formula, theory, remark, result
Co2AlSi2(0001)/HfSiO4(100), r2SCAN+rVV10, this method failed a lab check: work of separation, work of separation 0.74 J/m²
Cu3Au(111) deposited on ZrO2(001) (baddeleyite type), r2SCAN+rVV10, this method failed a lab check: a work of adhesion's change between two substrates, work of separation 0.90 J/m²; work of adhesion (at most twice the metal's surface energy) 0.90 J/m²; contact angle 116 degrees
P-3m1 BaMg2P2(0001) on I-42m Cu2HgGeS4(110), r2SCAN+rVV10, -, work of separation 0.87 J/m²; shortest distance across 2.13 Å; interface dipole -1.40 eV
As2Se3(010) deposited on ThOTe(001), r2SCAN+rVV10 with HSE06 band edges, -, valence offset (film less substrate) -0.22 eV; conduction offset (film less substrate) 1.20 eV
Cs2PtCl6(111)/BaGeF6(11-20), r2SCAN+rVV10, -, work of separation 0.27 J/m²; shortest distance across 2.86 Å; interface dipole -0.43 eV
Cr3Si/InGaP2(001) interface, r²SCAN, -, interface energy 1.63 J/m²
vertical HfS2/In2Se3-up heterostructure of monolayers, r2SCAN+rVV10 with HSE06 band edges, -, electron barrier from the lower sheet into the upper 0.540 eV
P-4m2 HgCdTe2(100) [zincblende (110)] on P-3m1 CaMg2Sb2(10-11), r2SCAN+rVV10, -, work of separation 0.36 J/m²; shortest distance across 2.84 Å; interface dipole 0.47 eV
Rh(001) deposited on Al2O3(01−12) (corundum type), r2SCAN+rVV10, this method failed a lab check: a work of adhesion's change between two substrates, work of separation 1.81 J/m²; work of adhesion (at most twice the metal's surface energy) 1.81 J/m²; contact angle 114 degrees
tetragonal YSi2(001)/ilmenite-type CaSnO3(0001), r2SCAN+rVV10, -, shortest distance across 1.69 Å; interface dipole 2.21 eV
R-3m BaTiF6(11-20) on Fm-3m YN(100), r2SCAN+rVV10, -, work of separation 0.66 J/m²; shortest distance across 2.40 Å; interface dipole 0.82 eV
PtSn on α-Ga2O3(0001), r2SCAN with HSE06 band edges, this method failed its lab check, electron barrier 1.61 eV; hole barrier 3.02 eV